DFT results

compound	symmetry	method	surface energy γ [J m-2]
Fe₄RhSi(001) surface	P4/mmm	r²SCAN	2.17